First-principles data

NbHfO4 [P-4m2, no. 115], pressure: 20 GPa by DFT-PBE → mean density of states in a window of roughly ±0.2 eV centred on E_F 0.655 states/eV per atom
Al3PAs2 [Cmc21, no. 36] by GW (G₀W₀@PBE) → calculated lowest direct bandgap 2.776 eV
AlGaIn2S6 [P-6m2, no. 187] by SevenNet-0 (machine-learned potential) → bulk modulus B_0 72 GPa
B3 TiC by PET-OMat-S (machine-learned potential) → isotropic aggregate V_P 7.772 km s⁻¹, isotropic aggregate V_S 3.669 km s⁻¹, Debye temperature derived from elastic moduli 519.2 K [experiment: TiC (Fm-3m): longitudinal speed of sound = 10.12 km/s (ceramic, ultrasonic pulse-echo), transverse speed of sound = 6.1 km/s (ceramic, 96% dense, pulse-echo ultrasonic), Debye temperature = 916 K (single crystal)]